First-principles data

Within r2SCAN, Sc3Hf7C9 (space group R-3m) is found to have a theoretical density of 9.85 g/cm3, a signed distance to the hull of all other phases (positive above) of 58 meV atom⁻¹, a cohesive energy per atom of 7.49 eV atom⁻¹ and a DOS(EF) of 0.26 per eV per atom.
Within r2SCAN+rVV10, Li2Ge2O5 (space group Ccc2) is found to have a theoretical density of 3.57 g/cm3, a signed distance to the hull of all other phases (positive above) of 60 meV atom⁻¹ and a cohesive energy per atom of 4.88 eV atom⁻¹.
Within r2SCAN, BaTa₁₀S₄ (space group P4/mmm, no. 123) is found to have a theoretical density of 11.80 g/cm3, a signed distance to the hull of all other phases (positive above) of 98 meV atom⁻¹, a cohesive energy per atom of 6.90 eV atom⁻¹ and a DOS(EF) of 0.53 per eV per atom.
Cs₉AsTe₃ (space group P2/m, no. 10) was studied in r2SCAN+rVV10, where its theoretical density equals 4.02 g/cm3, its signed distance to the hull of all other phases (positive above) equals 21 meV atom⁻¹ and its cohesive energy per atom equals 2.35 eV atom⁻¹.
Within r2SCAN, InPF₆ (space group R3̄, no. 148) is found to have a theoretical density of 3.74 g/cm3, a signed distance to the hull of all other phases (positive above) of 31 meV atom⁻¹ and a cohesive energy per atom of 4.01 eV atom⁻¹.
Sc2TaC2Br (space group P63/mmc) was studied in r2SCAN, where its theoretical density equals 7.14 g/cm3, its signed distance to the hull of all other phases (positive above) equals 19 meV atom⁻¹, its cohesive energy per atom equals 6.50 eV atom⁻¹ and its DOS(EF) equals 0.23 per eV per atom.
MnHfO₃ (space group R3̄, no. 148) was studied in r2SCAN+U+rVV10, where its theoretical density equals 7.73 g/cm3 and its signed distance to the hull of all other phases (positive above) equals 42 meV atom⁻¹.
Mg₂InSbN₄ (space group Pmn2₁, no. 31) was studied in r2SCAN, where its theoretical density equals 5.09 g/cm3, its signed distance to the hull of all other phases (positive above) equals 11 meV atom⁻¹ and its cohesive energy per atom equals 3.88 eV atom⁻¹.
Within r2SCAN, Sr₆CuNi₄O₁₅ (space group C2, no. 5) is found to have a theoretical density of 5.46 g/cm3, a signed distance to the hull of all other phases (positive above) of 0 meV atom⁻¹ and a cohesive energy per atom of 4.96 eV atom⁻¹.
Within r2SCAN+rVV10, Tl₂CuVSe₄ (space group Fddd, no. 70) is found to have a theoretical density of 6.59 g/cm3, a signed distance to the hull of all other phases (positive above) of 29 meV atom⁻¹ and a cohesive energy per atom of 3.65 eV atom⁻¹.
Within r2SCAN, TaNi₂Ru (space group P4/mmm, no. 123) is found to have a theoretical density of 12.89 g/cm3, a signed distance to the hull of all other phases (positive above) of -5 meV atom⁻¹, a cohesive energy per atom of 6.18 eV atom⁻¹ and a DOS(EF) of 0.63 per eV per atom.
Within r2SCAN+rVV10, TlVO₃ (space group P2₁/m, no. 11) is found to have a theoretical density of 6.44 g/cm3, a signed distance to the hull of all other phases (positive above) of 13 meV atom⁻¹ and a cohesive energy per atom of 5.28 eV atom⁻¹. In the lab, TlVO3 (Pbcm) shows a density of 6.09 g/cm³ (290 K).
CsTi₃Sb₃ (space group C2/m, no. 12) was studied in r2SCAN+rVV10, where its theoretical density equals 5.74 g/cm3, its signed distance to the hull of all other phases (positive above) equals 27 meV atom⁻¹, its cohesive energy per atom equals 3.99 eV atom⁻¹ and its DOS(EF) equals 0.50 per eV per atom.
Rb₂Ga₇Te (space group Cmce, no. 64) was studied in r2SCAN+rVV10, where its theoretical density equals 4.66 g/cm3, its signed distance to the hull of all other phases (positive above) equals 22 meV atom⁻¹, its cohesive energy per atom equals 2.88 eV atom⁻¹ and its DOS(EF) equals 0.19 per eV per atom.
Within r2SCAN, LiAlGe2P4 (space group I-4) is found to have a theoretical density of 3.12 g/cm3 and a cohesive energy per atom of 3.67 eV atom⁻¹.
Hf₅BN₃ (space group R3m, no. 160) was studied in r2SCAN, where its theoretical density equals 13.02 g/cm3, its signed distance to the hull of all other phases (positive above) equals 117 meV atom⁻¹, its cohesive energy per atom equals 7.22 eV atom⁻¹ and its DOS(EF) equals 0.45 per eV per atom.
NiHfO4 (space group P2/c) was studied in r2SCAN, where its theoretical density equals 8.39 g/cm3, its signed distance to the hull of all other phases (positive above) equals 145 meV atom⁻¹ and its cohesive energy per atom equals 5.93 eV atom⁻¹.
SrSi₄O₉ (space group C2, no. 5) was studied in r2SCAN, where its theoretical density equals 2.87 g/cm3, its signed distance to the hull of all other phases (positive above) equals 42 meV atom⁻¹ and its cohesive energy per atom equals 6.33 eV atom⁻¹.
Within r2SCAN+rVV10, sulvanite-type Cu₃VTe₄ is found to have a theoretical density of 6.25 g/cm3, a signed distance to the hull of all other phases (positive above) of -26 meV atom⁻¹ and a cohesive energy per atom of 3.69 eV atom⁻¹.
Within r2SCAN+rVV10, AsTe2 (space group C2) is found to have a theoretical density of 5.73 g/cm3, a signed distance to the hull of all other phases (positive above) of 45 meV atom⁻¹ and a cohesive energy per atom of 2.65 eV atom⁻¹.
Within r2SCAN, Lu₂In₄O₉ (space group P6₃cm, no. 185) is found to have a theoretical density of 7.83 g/cm3, a signed distance to the hull of all other phases (positive above) of 60 meV atom⁻¹ and a cohesive energy per atom of 5.35 eV atom⁻¹.
Within r2SCAN+rVV10, FeW₇Se₁₅S (space group Cm, no. 8) is found to have a theoretical density of 8.63 g/cm3, a cohesive energy per atom of 5.00 eV atom⁻¹ and a DOS(EF) of 0.076 per eV per atom.
Within r2SCAN, LuSiO2(BO3) (space group P21/c) is found to have a theoretical density of 5.24 g/cm3, a signed distance to the hull of all other phases (positive above) of 102 meV atom⁻¹ and a cohesive energy per atom of 6.79 eV atom⁻¹.
CdI2-type SiS₂ was studied in r2SCAN+D4, where its theoretical density equals 2.78 g/cm3 and its signed distance to the hull of all other phases (positive above) equals 103 meV atom⁻¹. Experiment gives SiS2 (Ibam) a density of 2020 kg/m³, or 2.02 g/cm³ (298 K).